DFT results

Within PBE+D3(BJ), ordered PtSe<sub>1.75</sub>Te<sub>0.25</sub> in No. 8 is found to have a V/N of 20 Å³/atom.
Within AM05, a Ga substitutional on Si (Ga<sub>Si</sub>) (site 3 of 3) in C2 Si1 Ta1 in No. 156 (on 1 of 9 sublattice sites) is found to have a density of states within about 0.4 eV of the Fermi energy of 0.304 states/eV per atom.